Simulation summary

Compound, Symmetry, System, Theory, Remark, Result
CuGePAs, R3m, -, r²SCAN+SOC, -, density of states within about 0.2 eV of the Fermi level 0.316 states/eV per atom; mean Fermi velocity 5.912 10⁵ m/s
MoZn2Al, P4/mmm, +4.5% shear strain between [100] and [001], LDA, -, lowest optical phonon at the zone centre (negative if imaginary) 165.1 cm⁻¹
KNaTeBr6, "P312, no. 149", -0.5% [11-20] uniaxial strain, LDA, -, volume 32 Å³/atom
SrLaCu2As2, "P-3m1, no. 164", -, PET-OMat-S (machine-learned potential), -, volume 22 Å³/atom
CaAl2O4, P21/m, -, HSE06, -, calculated band gap 6.9 eV
RbCsMgBrCl3, "I4mm, no. 107", +2% biaxial strain parallel to (001), HSE06+BSE, -, binding energy of the lowest direct exciton 0.931 eV; energy of the lowest bright exciton 4.850 eV; refractive index at 589 nm with excitons 1.805
Co2HfGa, P4/mmm, -, MACE-MPA-0 (machine-learned potential), doubtful: the cell and its end members may not have kept one structure, energy of mixing from CoGa and CoHf in the Pm-3m structure -72.08 meV/atom
In2Al3As2Sb3, R3m, -, TASK, -, electron effective mass 0.09 m_e